crystal & space group & case & functional & remark & result \\
\hline
Hf2Sn & I4/mmm, No. 139 & - & HSE & - & density of states within about 0.2 eV of the Fermi energy 0.295 states/eV per atom; average Fermi velocity 4.558 10⁵ m/s \\
CdSc2S4 & P-42m, No. 111 & - & r²SCAN & without LO-TO splitting & highest-frequency Γ mode without LO–TO splitting 346 cm^-1 \\
BaMgAsBr & P4/nmm & +2% biaxial strain in the (110) plane & r²SCAN & - & volume 30.4 Å3/atom \\
Cd4ZnS3Se2 & R3m, No. 160 & - & Stillinger-Weber (force field) & - & shear modulus (VRH average) 37.93 GPa; VRH Young's modulus 94.63 GPa; elastic tensor component C11 116.5 GPa; elastic tensor component C12 37.10 GPa; elastic tensor component C13 33.68 GPa; elastic tensor component C33 120.0 GPa \\